Simulation summary

According to r2SCAN on HSE06 geometries, Pd on Sn's site in rutile SnO2 (P42/mnm) (charge +1, spin 1/2, about C2v symmetry, nucleus: Sn with 6 O at 2.06 to 2.07 Å, 3.71 Å from the atom with the most spin, mean of 2 alike) has a Voronoi atomic spin population ρ of 0.000 electrons.

At the PBEsol on HSE06 geometries level, Si on Hf's site next to interstitial O in HfZrO4 (Pc) (polar orthorhombic phase, Hf and Zr in alternate (001) planes, charge -1, spin 1/2, about C1 symmetry, nucleus: O with 1 Si at 1.76 Å, 1 Hf at 2.18 Å and 1 Zr at 2.37 Å, 2.49 Å from the atom with the most spin) (remark: this charge is never the stable one) shows an isotropic part of the ¹⁷O hyperfine tensor of -10.1 MHz, a uniaxial hyperfine constant b of the oxygen-17 nucleus (A∥ = a + 2b) of -8.29 MHz, a ¹⁷O quadrupole coupling constant of -3.75 MHz and a Voronoi atomic spin population ρ of 0.051 electrons.

According to HSE06 on r2SCAN+rVV10 geometries, a vertically stacked bilayer of PtSSe over ZrS2 (PtSSe ordered Se-Pt-S from below) in AbC BcA stacking (sites lettered from the bottom, anions in capitals, strained to a common lattice) (remark: not checked against measurements) has a calculated band gap of 1.08 eV.

According to r2SCAN on HSE06 geometries, a palladium-for-zirconium substitution in m-zirconium(IV) oxide (charge -1, spin 1/2, about C1 symmetry, nucleus: O with 3 Zr at 2.15 to 2.36 Å and 1 Pd at 2.19 Å, 2.19 Å from the atom with the most spin) has a ¹⁷O quadrupole coupling constant of -3.39 MHz and a Voronoi atomic spin population ρ of 0.011 electrons.

At the HSE06 ΔSCF on r2SCAN+rVV10 geometries level, a Zr atom (in C4H12N2Zr; bonded to 2 N, and to 3 O of the surface) of the adsorbed product of the step O-H* + O-Zr(NMe2)3* → (O)2Zr(NMe2)2* + HNMe2 (earlier: Zr(NMe2)4 binds at O-H and loses NMe2 as HNMe2) on amorphous InGaZnO4 surface with OH at an areal density of 6.9 nm⁻² (coverage 0.86 per nm²) (remark: its lab check passed, but had no case like this; one small patch, and a learned potential made the glass; the surface is metastable, as it has a lower form; its calibration, in a metal, may not carry over; the product may have lower forms; less sure for a transition metal in a compound) shows a Zr 3d5/2 BE (vs. E_vac of the adsorbate-free surface, one-point calibration to experiment) of 185.38 eV.

According to r2SCAN, an O vacancy near the interface of amorphous Y2O3 on amorphous SiO2 (1.3 Å into the amorphous Y2O3 from interface 1, at a site bonded to 4 Y) (remark: one site in one model; the glass itself may hold the carrier; the same calculation in HSE06 missed its lab check) has an ε(+1/0) − E_VBM, a-Y2O3 of 3.50 eV.

At the HSE06 level, an O vacancy near the interface of orthorhombic Hf0.5Zr0.5O2(100) on amorphous Al2O3 (0.7 Å into the amorphous Al2O3 from interface 1, at a site bonded to 2 Al + 1 Hf) (remark: one site in one model) shows a total spin magnetisation in charge state +2 of 0.00 μB and a shortest Al-Hf internuclear distance across the vacancy with the defect in charge state +2 of 3.26 Å.

At the r2SCAN level, an O atom (of a hydroxyl; neighbours In at 2.18 Å (which has 6 O), In at 2.19 Å (6 O); H at 0.967 Å; 0.97 Å from the defect) at an O vacancy holding two H (charge +2; as one H on metal and a hydroxyl; the missing O was bonded to 2 In and 2 Zn; nearest metals Zn at 1.9 Å, In at 2.4 Å, Zn at 2.7 Å, In at 2.7 Å and Zn at 3.1 Å) in amorphous In-Zn oxide (In:Zn = 1:2) (remark: such values missed their lab check; a learned potential made the glass) shows a ¹⁷O quadrupolar coupling constant C_Q of -6.52 MHz and a quadrupolar asymmetry of 0.66.

At the PBEsol at r2SCAN's lattice level, the carbon–oxygen complex (C_As–O_As) in zinc-blende aluminium arsenide (F-43m, #216) (charge 0, Cs symmetry, local vibrational mode: the 3rd highest of 12 found about its light atoms, mainly a stretch of Al-C) (remark: further local modes may be missing) shows a harmonic mode frequency ω (64-site supercell, Brillouin zone sampled at one point) of 580 cm⁻¹.

According to r2SCAN on r2SCAN+rVV10 geometries, a surface Ti atom (bonded to H and 7 Si, and to B of the adsorbate; level with the adsorbate-free surface's top heavy atom) beside intact adsorbed BH3 on bare C54-TiSi2(001) (coverage 0.64 per nm²) (remark: the thin slab distorts; the surface is metastable, as it has a lower form; a bond of the surface opens) has a Bader atomic charge q(Ti) in the electronic ground state of 1.26 e and a Bader charge on Ti in the core-hole state, including the charge of the hole of 0.87 e.

At the harmonic transition-state theory on optB88-vdW//rev-vdW-DF2 level, the reaction Al(C2H5)2Br* → Al(C2H5)Br* + C2H5* on Al-terminated D023-ZrAl3(110) (remark: the same calculation in rev-vdW-DF2 missed its lab check on barriers; no saddle, as the path falls straight to the products) shows a log10(kf/s⁻¹) at 200 °C of 11.9, a log10(kf/s⁻¹) at 300 °C of 11.9, a log10(kf/s⁻¹) at 400 °C of 12.0, a log10 of the reverse rate constant in s⁻¹ at 300 °C, per site at unit coverages of 10.3 and a log10 of the reaction probability per gas-surface collision at 300 °C of 0.0.

According to ωB97M-V/SMD//B3LYP-D4, the second transition state in the aqueous cleavage of the Si-Ge bond of Si(GeH3)(OH)2-GeH3 (a cluster model of SiGe) by OH⁻ (6 further explicit waters, etchant at 1 mol/L, associative path; at this point: Si-Ge breaks) has a bond order (Wiberg) of the Si–Ge linkage to the departing fragment of 0.45, an IAO atomic charge at the Si centre of 1.41 e and a partial charge on the leaving germanium from intrinsic atomic orbital analysis of -0.21 e.

According to r2SCAN+rVV10, the reaction SiH3* → SiH2* + H* (further dissociation; following SiH3(NiPr2) → SiH3* + NiPr2*; the grafted Si is bonded to one O of the surface) on bare Al2O3(0001) (α phase) (1.37 nm² cell) (remark: not checked against measurements) has a barrier height of 0.30 eV and a reverse activation barrier Ea(rev) of 0.79 eV.

At the DD-RSH-CAM level, a boron-for-oxygen substitution in sinoite (disilicon dinitride oxide) (remark: the carriers may be the host's own; a charge may not be stable) shows an upper limit of the stable charge-state range of 5 e.

According to PBEsol on r2SCAN geometries, chromium diffusion via vacancies in hafnium(IV) carbide (Fm-3m, #225) (on Hf's site, paired with a vacancy of Hf) (remark: not checked against measurements) has an impurity–vacancy binding energy (positive if attractive) of 1.19 eV.

According to binary-encounter-Bethe (BEB) theory on Hartree-Fock orbitals with an ωB97M-V threshold, gaseous Se(NH2)(OtBu) (name: amido(tert-butoxo)selenium) (remark: this method missed its lab check) has a maximum total electron-impact ionization cross section of 18.0 Å².

According to r2SCAN+rVV10, the band of the bend of OH bonded to Si (mixed with the Si-O stretch of OH bonded to Si; motion of the slab's own bonds; the 2nd highest in wavenumber of 3 such; one mode per cell) at the reacting site after the step Hf-O-H* + ZnEt2 → Hf-O-ZnEt* + C2H6 (earlier: HfCl4 binds at O-H and loses Cl as HCl, then H2O replaces the grafted group's Cl with OH, releasing HCl (three times)) on Q³ α-cristobalite SiO2(101) surface (4.9 SiOH nm⁻²) (1.6 nm² cell) (remark: the product may have lower forms) has a contribution of the assigned motion to the band of 55 %.

At the harmonic transition-state theory on RPBE//rev-vdW-DF2 level, the reaction Ni(CH3N(CH3)CH2C(CH3)O)* → Ni* + CH3N(CH3)CH2C(CH3)O* on Ni/Si-terminated NiSi(010) (axes b < a < c) (remark: the barrier may be too low, as DFT didn't follow the whole path) shows a log10(kf/s⁻¹) at 200 °C of 6.3, a log10(kf/s⁻¹) at 300 °C of 7.4, a log10(kf/s⁻¹) at 400 °C of 8.2 and a log10 of the reverse rate constant in s⁻¹ at 300 °C, per site at unit coverages of 6.2.

At the r2SCAN level, an O atom (bonded to 3 In; 2.70 Å from the defect) at an O vacancy holding two H (charge 0; as two H on metals; the missing O was bonded to 2 In and 2 Zn; nearest metals In at 2.1 Å, Zn at 2.3 Å, In at 2.4 Å, Zn at 2.6 Å and Zn at 3.7 Å) in amorphous In-Ga-Zn oxide (In:Ga:Zn = 5:1:3) (remark: such values missed their lab check; a learned potential made the glass) shows a ¹⁷O quadrupolar coupling constant C_Q of 4.92 MHz and a quadrupolar asymmetry of 0.31.

According to ωB97M-V//r2SCAN+rVV10, AlMe2(OiPr) adsorbed on GaN(0001), with OH on three in four of the top Ga atoms and H2O on the rest (coverage 0.95 per nm², reacted: AlC5H14O (with H from the surface, on O)) (remark: not checked against measurements; the slab has an unscreened polarization field; counts from the monomer, though the vapour can be largely dimers; the surface is metastable, as it has a lower form; other products may be lower) has an energy of reactive adsorption from the gas phase, negative for exothermic adsorption of -2.16 eV.

According to harmonic transition-state theory on r2SCAN+rVV10//rev-vdW-DF2, the elementary reaction Ir(acac)3(ads) → Ir(acac)2(ads) + acac(ads) on the Ir(100) surface (acac: acetylacetonate) (remark: the same calculation in rev-vdW-DF2 missed its lab check on barriers; DFT didn't follow the whole path) has a log10(kf/s⁻¹) at 200 °C of -5.0, a log10(kf/s⁻¹) at 300 °C of -1.9, a log10(kf/s⁻¹) at 400 °C of 0.3, a log10 of the reverse rate constant in s⁻¹ at 300 °C, per site at unit coverages of -25.1 and a log10 of the reaction probability per gas-surface collision at 300 °C of 0.0.

At the rev-vdW-DF2 level, an ordered monolayer of the thiol C10H5F17S (R-SH → RS* + ½ H2, R = 1H,1H,2H,2H-perfluorodecyl) on clean Cu(110) (2.79 molecules per nm², 1 per cell) (remark: without the metal adatoms that real thiolates bind) shows a number of gauche defects in the chains of 0 per cell, an average number of bonds anchoring the adsorbate to the surface of 2 per molecule and a mean d(S_mol–Cu_surf) of 2.25 Å.

At the DD-r2SCAN level, a ruthenium-for-cadmium substitution in zinc-blende cadmium(II) telluride (net spin 4 μB at charge 0 and 3 μB at charge -1) shows a configuration coordinate displacement ΔQ for the 0/-1 transition of 2.26 amu^½ Å and a maximum atomic displacement between charge states 0 and -1 of 0.05 Å.

According to r2SCAN+rVV10, a surface Pt atom (bonded to 9 Pt, and to Si of the adsorbate; 0.1 Å above the adsorbate-free surface's top heavy atom) beside the adsorbed product of the step SiH4 → SiH3* + H* on bare Pt(111) (coverage 0.94 per nm²) (remark: the program warned about the relaxation's electronic state; the product may have lower forms) has a length of the shortest platinum–platinum bond of 2.76 Å, a length of the longest platinum–platinum bond of 2.88 Å and a Pt–Si bond length to the adsorbate of 2.31 Å.

At the HSE06 ΔSCF on r2SCAN+rVV10 geometries level, a Cl atom (in AlCl2; bonded to Al; one of 2 alike) of the adsorbed product of the step Si-H* + AlCl3 → Si-AlCl2* + HCl on Si0.5Ge0.5(100)-(2×1), with one H on each dimer atom (coverage 0.82 per nm²) (remark: its lab check passed, but had no case like this; one random arrangement of the alloy; the product may have lower forms) shows a Cl 2p3/2 BE (vs. E_vac of the adsorbate-free surface, one-point calibration to experiment) of 204.17 eV.

At the TASK level, an O vacancy near the interface of amorphous SiO2 on amorphous InGaZnO4 (model 2) (0.4 Å into the amorphous SiO2 from interface 1) (remark: one site in one model; one charge is only metastable; the same calculation in HSE06 missed its lab check) shows an ε(-1/-2) − E_VBM, a-InGaZnO4 of 2.72 eV.

According to r2SCAN ΔSCF on r2SCAN+rVV10 geometries, a C atom (in C16H41HfN4; bonded to 2 H, N and C; one of 8 alike) of reacted Hf(NEt2)4 (turned into C16H41HfN4 (with H from the slab, on O)) on silicon (100) surface (2×1) whose dimers each carry one hydrogen atom and one OH group, with all the groups on the same side of the row (coverage 0.42 per nm²) (remark: its lab check passed, but had no case like this; the surface is metastable, as it has a lower form; other products may be lower) has a C 1s BE (vs. E_vac of the adsorbate-free surface, one-point calibration to experiment) of 289.97 eV.

According to BEEF-vdW on rev-vdW-DF2 geometries, an ordered monolayer of the phosphonic acid C18H39O3P (R-PO(OH)2 → RPO3H* + ½ H2, R = octadecyl) on clean Ta-terminated θ-TaN(0001) (3.36 molecules per nm², 1 per cell) (remark: not checked against measurements; the uncoated surface has a lower, rebuilt form; a packing that reacted further is lower, so the layer may not last) has a monolayer formation energy per molecule from the uncoated substrate and the vapor (negative values favorable) of -3.72 eV.

According to r2SCAN ΔSCF on r2SCAN+rVV10 geometries, a surface In atom (bonded to 3 P, and to Cl of the adsorbate; 0.2 Å below the adsorbate-free surface's top heavy atom) beside reacted SiH2Cl2 (split into ClH2Si (on P) and Cl (on In)) on clean InP(110) (coverage 0.68 per nm²) (remark: its lab check passed, but had no case like this; other products may be lower) has a ΔBE(In 3d5/2) vs. the substrate peak of 0.08 eV, an initial-state contribution to the substrate-referenced indium 3d5/2 binding-energy shift of -0.23 eV and a relaxation contribution to the In 3d5/2 chemical shift with respect to the substrate peak of 0.31 eV.

According to r2SCAN+rVV10//rev-vdW-DF2, SiH2I2(ads) → SiH2I(ads) + I(ads) on WSi2(112) (tetragonal, Si termination, Br precoverage 6.4 nm⁻²) (1.24 nm² cell) (remark: the same calculation in rev-vdW-DF2 missed its lab check on clean surfaces' barriers; the layer has a lower arrangement that the search missed; the surface itself rearranges; the layer rearranges into a higher form than its reference, and a lower one may exist; it binds differently on the clean surface) has an ETS(covered) − ETS(clean), both relative to the gas phase of 1.96 eV.

According to HISS, a nitrogen dangling bond with three Ga neighbours plus an added F atom, near the interface of SiO2 grown on the polar faces of GaN (1.0 Å into the GaN from interface 2, the N face, (000-1), of GaN against SiO2) (remark: one site in one model; shallow levels aren't counted; a lower structure may be missing; the passivant doesn't stay bonded at the defect; the defect moves or rebonds away from this site) has an equilibrium charge state with EF = E_VBM of GaN of 0.00 e and a stable charge state for the Fermi level at the GaN conduction band minimum of -2 e.

At the DD-PBE0 on HSE06 geometries level, Li on Al's site next to Si on Al's site in wurtzite AlN (P63mc) (charge 0, spin 1/2, about C1 symmetry, nucleus: Al with 4 N at 1.87 to 1.91 Å, 1.89 Å from the atom with the most spin, the lower in isotropic coupling's size of 2 such) shows a ²⁷Al CQ of 5.49 MHz and a Voronoi atomic spin population ρ of -0.003 electrons.